DFT results

formula, symmetry, system, lab value, method, remark, result
trigonal LaMnSbO6, "P312, #149", P = 6 GPa, -, PBEsol+SOC, -, largest on-site spin moment 2.670 μ_B; magnitude of the largest atomic orbital magnetic moment 0.022 μ_B
rhombohedral YCuF6, "R-3m, #166", -, -, BLYP, -, largest on-site spin moment 0.044 μ_B
trigonal Cs2NaMnH6, "P-3m1, #164", (0001) in-plane biaxial strain of +1.5%, -, mBJ, -, largest on-site spin moment 1.839 μ_B
cubic CsRbCdNiF6, "F-43m, #216", FM spin arrangement, -, DFT-LDA, -, largest on-site spin moment 1.652 μ_B
orthorhombic TlCrO2Cl2, "Pmm2, #25", FM spin arrangement, -, r²SCAN+rVV10, -, largest on-site spin moment 2.622 μ_B
Fe4Pt, I4/m, spins parallel, -, AM05, -, largest on-site spin moment 2.604 μ_B
triclinic CuCrCl3Br, "P1, #1", -, -, r²SCANh, not the ground state, largest on-site spin moment 2.973 μ_B
Mg6MnO8, Fm-3m, -1% uniaxial strain along [001], -, vdW-DF-C09, -, largest on-site spin moment 2.727 μ_B
rhombohedral Ru2HfVN4, "R3m, #160", -, -, DFT (PBEsol), doubtful, largest on-site spin moment 0.780 μ_B
orthorhombic NdNi4Cu, "Cmmm, #65", -, -, vdW-DF2, -, largest on-site spin moment 2.940 μ_B
γ-manganous sulfide, -, P = 1 GPa, "MnS (wurtzite, P63mc) at ambient pressure: ordered moment = 5 μB (for Mn)", HSE06 hybrid DFT, not the ground state, largest on-site spin moment 4.509 μ_B
rhombohedral HNiOF, "R3m, #160", parallel (FM) spin order, -, MGGAC, -, largest on-site spin moment 1.740 μ_B
rhombohedral K2MnGeF6, "R-3, #148", (0001) in-plane biaxial strain of +2%, -, HSE06 hybrid DFT, -, largest on-site spin moment 4.637 μ_B; energy difference ΔE with respect to the unstrained lattice 3.441 meV/atom; mean in-plane stress σ∥ (positive = tensile) 1.911 GPa
tetragonal FeGaO4, "I41md, #109", -, -, r2SCAN meta-GGA, -, largest on-site spin moment 2.294 μ_B
rhombohedral C6H18Cr2N12, "R-3, #148", -, -, DFT-LDA, -, largest on-site spin moment 2.929 μ_B
orthorhombic Rh2Ni3, "Immm, #71", (001) in-plane biaxial strain of +1.5%, -, r2SCAN meta-GGA, doubtful, largest on-site spin moment 0.931 μ_B
rhombohedral RuAuF6, "R-3m, #166", -, -, r2SCAN meta-GGA, -, largest on-site spin moment 1.799 μ_B
trigonal RbCuAlF6, "P312, #149", -, -, HSEsol, -, largest on-site spin moment 0.778 μ_B
FeNi2Te4, C2/m, +1% biaxial strain in the (100) plane, -, HSE06 hybrid DFT, doubtful, largest on-site spin moment 2.855 μ_B
rhombohedral caesium hexafluoroosmate(V), "R-3m, #166", -, -, HSE06 hybrid DFT, -, largest on-site spin moment 2.358 μ_B
Sr2MnO3, C2/c, -2% biaxial strain in the (001) plane, -, r2SCAN meta-GGA, not the ground state, largest on-site spin moment 4.257 μ_B; energy difference ΔE with respect to the unstrained lattice 6.235 meV/atom; mean in-plane stress σ∥ (positive = tensile) -3.072 GPa
monoclinic C14H24N2NiO15P4, "C2/c, #15", (001) in-plane biaxial strain of -1%, -, r2SCAN meta-GGA, -, largest on-site spin moment 1.687 μ_B
Na6CrFeSi2C2O14, Pm, +2.25% shear strain between [010] and [100], -, DFT (PBEsol), not the ground state, largest on-site spin moment 3.848 μ_B; energy difference ΔE with respect to the unstrained lattice 0.579 meV/atom; stress in shear 0.715 GPa
trigonal Cs2LiVI6, "P-3m1, #164", -, -, HSEsol, -, largest on-site spin moment 1.996 μ_B